[hybrid DFT (HSE06)] monoclinic HfO2, Y–Si defect pair (Y_Hf–Si_Hf), charge 0, spin 1/2, about C1 symmetry, nucleus: O with 3 Hf at 2.12 to 2.16 Å and 1 O at 2.13 Å, with the most spin (remark: a lower, rearranged state exists): smallest-magnitude principal value of the ¹⁷O hyperfine tensor = 5.79 MHz, intermediate-magnitude principal value of the ¹⁷O hyperfine tensor = 6.23 MHz, ¹⁷O HFC principal value Aii (greatest in magnitude) = -240 MHz, core-polarization contribution to the ¹⁷O isotropic hyperfine coupling constant = 70.3 MHz
[optB88-vdW//rev-vdW-DF2] the reaction Rh(CH2CHCHCH2)(Cp)* + O* → Rh(CH2CHCHCH)(Cp)* + OH* on Rh(111) precovered with 10.2 O per nm², 1.57 nm² cell (remark: the same calculation in rev-vdW-DF2 missed its lab check on clean surfaces' barriers; an adsorbate's ring lies on the surface, and has nearly left its metal; only an estimate, as no saddle converged): activation energy relative to the separately adsorbed reactants = 1.43 eV
[RPBE ΔSCF on r2SCAN+rVV10 geometries] Mo(110) with one threefold-site O atom per two top-layer Mo atoms (2×1 periodicity), N atom (in C8H21N2Si; bonded to H, C and Si; donating an H bond to O) of reacted SiH2(NHtBu)2 (split into C8H21N2Si (on O) and H (on Mo)), adsorbed at a surface density of 0.55 × 10¹⁴ per cm² (remark: not checked against measurements; other products may be lower): core-level N 1s binding-energy shift (relative to N bonded to H, C and Si in gaseous SiH2(NHtBu)2, after adding the adsorbate-free surface's work function) = 0.01 eV
[LAK on r2SCAN geometries] amorphous ternary oxide containing indium and zinc in a mole ratio of 5 to 1, In atom (bonded to 6 O at 2.02 to 2.62 Å), quenched sample no. 3, free of defects (remark: such values missed their lab check, which had only other elements; a learned potential made the glass): QCC C_Q for In-115 = -338 MHz
[binary-encounter-Bethe (BEB) theory on G0W0 levels//ωB97X-D3(BJ)] gaseous HfCl2Br2, name: dibromodichlorohafnium (remark: not checked against measurements): electron-impact TICS at 100 eV = 17.8 Å², electron-impact TICS at 200 eV = 13.5 Å², electron-impact TICS at 500 eV = 7.67 Å², electron-impact TICS at 1000 eV = 4.58 Å²
[hybrid DFT (HSE06)] Ga dangling bond with three N back-bonds and added SH near the SiO2 interface on the polar faces of Al0.25Ga0.75N, 0.6 Å inside Al0.25Ga0.75N from interface 1, where its (0001) metal face meets SiO2 (remark: one site in one model; the passivant also bonds to other atoms; the passivant doesn't stay bonded at the defect; the defect moves or rebonds away from this site): total spin moment in charge state +2 = 0.00 Bohr magnetons
[optB88-vdW//rev-vdW-DF2] the reaction Pt(cyclo[CH2CH2CHCHCH2CHCHCH])(CH3)2* → Pt(CH3)2* + cyclo[CH2CH2CHCHCH2CHCHCH]* on Pt(111) (remark: this method puts whole depositions too far uphill; an adsorbate's ring lies on the surface, and has nearly left its metal): energy change of the surface reaction, each species adsorbed on its own = -0.30 eV
[harmonic transition-state theory on r2SCAN+rVV10//rev-vdW-DF2] the reaction Ru(CH2CHCHCH2)(PhEt)* → Ru(CH2CHCHCH2)* + PhEt* on Ru(0001), PhEt: ethylbenzene (remark: the same calculation in rev-vdW-DF2 missed its lab check on barriers; a bond is so stretched that an adsorbate may be little more than its pieces): log10(kf/s⁻¹) at 200 °C = 10.3, log10(kf/s⁻¹) at 300 °C = 10.7, log10(kf/s⁻¹) at 400 °C = 10.9
[r2SCAN+rVV10] C2H4/α-cristobalite SiO2(101) with 4.9 F nm⁻², undissociated, 0.61 molecules/nm²: slab deformation energy = 0.01 eV, energy cost of distorting the adsorbate from its free geometry to its adsorbed geometry = 0.00 eV, adsorbate-slab interaction energy, excluding deformation energies = -0.27 eV, ΔEc,nl on adsorption (nonlocal dispersion term) = -0.14 eV, ΔZPE of adsorption = 0.03 eV, highest normal-mode wavenumber of the adsorbate in the harmonic approximation = 3222 cm^-1
[PBEsol ΔSCF on r2SCAN+rVV10 geometries] hydroxylated hexagonal La2O3(0001), with 10.0 OH per nm², surface O atom (bonded to H and 2 La, and to Zr of the adsorbate; donating an H bond to O; level with the adsorbate-free surface's top heavy atom; one of 2 alike) beside the adsorbed product of the step O-H* + ZrCl4 → O-ZrCl3* + HCl, coverage 0.83 per nm² (remark: its lab check passed, but had no case like this; one of several forms of this termination; the surface is metastable, as it has a lower form; the product may have lower forms; a little less sure, as it converged slowly): O 1s BE (vs. E_vac of the adsorbate-free surface, one-point calibration to experiment) = 534.65 eV
[r2SCAN+rVV10] a shorted capacitor of wurtzite Al0.67Sc0.33N (0001) between Pd(110) electrodes, 8 cation planes thick, ordered alloy with zigzag chains of the rarer cation, fcc Pd strained to fit the film, abrupt single-domain model, planes counted from the interface that the polarization points away from (remark: not checked against measurements; the electrode is strained by up to 5.6%; an electrode reconstructed): layer-averaged cation Bader charge (cation layer 7) = 2.23 e, layer-averaged cation Bader charge (cation layer 8) = 2.16 e
[DFT-PBEsol] zinc-blende InP (F-43m, no. 216), Sn diffusing interstitially, path: the lowest for long-range travel, charge 0: activation energy for migration = 0.73 eV